When Rh2RuScB (P4/mmm) is calculated with r2SCAN meta-GGA, the mean net atomic charge of Sc from Bader analysis is 1.67 e, the mean net atomic charge of Ru from Bader analysis is -0.41 e, the mean net atomic charge of Rh from Bader analysis is -0.58 e and the mean net atomic charge of B from Bader analysis is -0.10 e.
When Ca2Cu4Si3P (P4mm) is calculated with r2SCAN meta-GGA, the mean net atomic charge of Ca from Bader analysis is 1.39 e, the mean net atomic charge of Cu from Bader analysis is -0.16 e, the mean net atomic charge of Si from Bader analysis is -0.27 e and the mean net atomic charge of P from Bader analysis is -1.32 e.
We ran r2SCAN+U on PuCu2Ag3O6 (C2/m) and found that its mean net atomic charge of Ag from Bader analysis is 0.54 e, its mean net atomic charge of Cu from Bader analysis is 1.19 e, its mean net atomic charge of Pu from Bader analysis is 2.54 e and its mean net atomic charge of O from Bader analysis is -1.09 e.
When Ir2Zn3Ga (C2/c) is calculated with r2SCAN meta-GGA, the mean net atomic charge of Ir from Bader analysis is -0.99 e, the mean net atomic charge of Zn from Bader analysis is 0.45 e and the mean net atomic charge of Ga from Bader analysis is 0.62 e.
When SrNaPS4 (P21/m) is calculated with r2SCAN+rVV10, the mean net atomic charge of Na from Bader analysis is 0.89 e, the mean net atomic charge of Sr from Bader analysis is 1.56 e, the mean net atomic charge of P from Bader analysis is 1.62 e and the mean net atomic charge of S from Bader analysis is -1.02 e.
When Co3Ni2Pd2 (C2/m) is calculated with r2SCAN meta-GGA, the mean net atomic charge of Co from Bader analysis is 0.19 e, the mean net atomic charge of Ni from Bader analysis is 0.03 e and the mean net atomic charge of Pd from Bader analysis is -0.32 e.
We ran r2SCAN meta-GGA on BiAcLiH (P3m1) and found that its mean net atomic charge of Li from Bader analysis is 0.85 e, its mean net atomic charge of Ac from Bader analysis is 1.78 e, its mean net atomic charge of Bi from Bader analysis is -1.87 e and its mean net atomic charge of H from Bader analysis is -0.76 e.
We ran r2SCAN meta-GGA on Rh4La6Ca (P1) and found that its mean net atomic charge of Ca from Bader analysis is 1.23 e, its mean net atomic charge of La from Bader analysis is 0.98 e and its mean net atomic charge of Rh from Bader analysis is -1.78 e.
We ran r2SCAN meta-GGA on Rh2Ni6W (C2/m) and found that its mean net atomic charge of W from Bader analysis is 1.02 e, its mean net atomic charge of Ni from Bader analysis is -0.02 e and its mean net atomic charge of Rh from Bader analysis is -0.44 e.
When CaAu2Sn (Fm-3m) is calculated with r2SCAN meta-GGA, the mean net atomic charge of Ca from Bader analysis is 1.41 e, the mean net atomic charge of Au from Bader analysis is -0.88 e and the mean net atomic charge of Sn from Bader analysis is 0.35 e.
When Ca2TaMoO6 (C2/m) is calculated with r2SCAN+U, the mean net atomic charge of Ca from Bader analysis is 1.61 e, the mean net atomic charge of Ta from Bader analysis is 2.98 e, the mean net atomic charge of Mo from Bader analysis is 1.99 e and the mean net atomic charge of O from Bader analysis is -1.37 e.
When RhNiSc6 (I4/mmm) is calculated with r2SCAN meta-GGA, the mean net atomic charge of Sc from Bader analysis is 0.74 e, the mean net atomic charge of Ni from Bader analysis is -1.91 e and the mean net atomic charge of Rh from Bader analysis is -2.51 e.